Computed values

At the PBEsol level, MoIr3 (P63/mmc) (r2SCAN structure) shows a specific Sharvin conductance, (0001) plane of 0.774 ×10¹⁵ S/m², a specific Sharvin conductance, (10-10) plane of 0.763 ×10¹⁵ S/m², a specific Sharvin conductance, (11-20) plane of 0.759 ×10¹⁵ S/m² and a specific Sharvin conductance, (10-11) plane of 0.858 ×10¹⁵ S/m². At the HSE06 level, V_O + 2 N (replacing 2 O beside the vacancy) near the a-InGaZnO4/a-SiO2 interface (model no. 2) (in the amorphous InGaZnO4, 3.2 Å away from interface 1) (remark: one site in one model; one charge is only metastable; the glass itself may hold the carrier; the defect moves or rebonds away from this site; includes a wider rearrangement of the stack; this method missed its lab check) shows a (+2/+1) charge transition level above the VBM of amorphous InGaZnO4 of 2.65 eV. At the r2SCAN level, an In atom (bonded to 5 O; to 6 O without the defect; 2.41 Å from the defect) at an O vacancy holding one H (charge -1; as H on metal; the missing O was bonded to 2 In and 2 Ga; nearest metals Ga at 2.0 Å, In at 2.2 Å, In at 2.4 Å, Ga at 2.5 Å and Ga at 3.3 Å) in amorphous In-Ga-O with In:Ga = 3:1 (remark: not checked against measurements; a learned potential made the glass; it may ionize in a larger cell; metals trap two of the electrons, and in HSE06 such forms are almost never as stable as charge +1; includes a lasting rearrangement of the glass; without the cell's charged background, about 0.2 eV higher per unit of positive charge; with the core hole its sign may differ) shows an In 1s XPS binding energy shift (initial-state approximation) referenced to the mean of all In sites in the defect-free film of 0.42 eV and a defect-induced initial-state shift in the In 1s binding energy of the same atom of 0.38 eV. According to ωB97M-V//r²SCAN+rVV10, the reaction InH3* → In vacancy + InH3(g) at a top In atom (originally bonded to 3 O and 3 F) on fluorinated bixbyite In2O3(111), with 3.4 F per nm² (1.78 nm² cell) (remark: not checked against measurements; a state may be metastable) has an energy change on desorption of the etch product of 2.85 eV. According to r²SCAN+rVV10, a substrate-free TiO2 film (tetragonal rutile, P42/mnm) with (101) orientation and 6 layers of cations (2×1 cell, with 1 × (O replaced by 2 F) on each face per 50 Å² cell) (remark: not checked against measurements; the k-mesh can miss a band edge) has an E_vac − E_VBM averaged over both surfaces of 7.74 eV, a mean electron affinity of the two faces of 5.33 eV and a computed energy gap (counting any surface states) of 2.41 eV. At the LDA level, layered hexagonal GaN alloyed with Dy (16.7% of the cation sublattice), flat layers imposed (cell and ions relaxed to zero stress, single Ga40Dy8N48 SQS cell) (remark: not checked against measurements) shows an E − E_wz of 351.6 meV per formula unit. According to PBEsol ΔSCF on r²SCAN geometries, an oxygen–oxygen defect pair (O_{i}–O_{i}) in beta-trisilicon tetranitride (charge -2, on the N site with 3 Si at 1.73 to 1.74 Å, atom: O with 3 Si at 1.67 to 2.00 Å, part of the defect) (remark: such values missed their lab check) has a ΔE_B(O 1s) relative to O_N (q = +1) of -4.22 eV. According to r²SCAN+rVV10, wurtzite AlN with Li on 2.08% of the cation sites and Hf on 4.17% of the cation sites (stress-free, one quasi-random Al45Hf2LiN48 cell) (remark: not checked against measurements) has a unit-cell dimension a of 3.129 Å and a cell parameter c of 4.982 Å. According to RPBE-D3//r²SCAN+rVV10, AlMe2Cl adsorbed on bare amorphous Al2O3 (intact molecule, surface coverage 0.90 nm^-2) (remark: not checked against measurements; one small patch, and a learned potential made the glass; counts from the monomer, though the vapour can be largely dimers; at best metastable, as a reacted form is lower in r2SCAN+rVV10) has a binding energy to the surface (negative if bound) of -2.46 eV. At the HSE06 on r²SCAN geometries level, an O atom (bonded to 1 In, 1 Ga and 2 Zn; 3.23 Å from the defect) at an O vacancy (charge +2; the missing O was bonded to 2 In and 2 Zn; nearest metals Zn at 1.6 Å, Zn at 1.9 Å, In at 2.5 Å, In at 2.6 Å and Ga at 3.0 Å) in amorphous InGaZnO4 quenched at 270 K/ps (remark: such values missed their lab check; a learned potential made the glass; includes a lasting rearrangement of the glass) shows a ¹⁷O quadrupolar coupling constant C_Q of -1.35 MHz. According to transition-state theory on r²SCAN+rVV10, MoCl5 adsorbed on a full inhibitor layer of 3-hexyne (bound by hexyne → C6H9* + ½ H2; 3.3 per nm²), less one molecule per cell, on Mo(110) (clean surface) (A = 1.54 nm², P = 10 Pa) (remark: not checked against measurements; with estimated vibrations) has a lg θ_eq for molecular adsorption at 400 °C, with no reactions considered of 0.0. According to r²SCAN+rVV10, Er-substituted polar orthorhombic ZrO2 with Er on 18.8% of cation sites and 4.69% of the O sites vacant to compensate it (cell and ions relaxed to zero stress, single Zr26Er6O61 SQS cell) (remark: the polar phase is strongly distorted; a more distorted form of the stress-free polar phase is lower) has a CN_eff(Er) of 6.5, a mean bond length around Er of 2.268 Å, a CN_eff(Zr) of 6.5, a mean bond length around Zr of 2.143 Å, a CN_eff(O) of 3.4 and a mean bond length around O of 2.160 Å.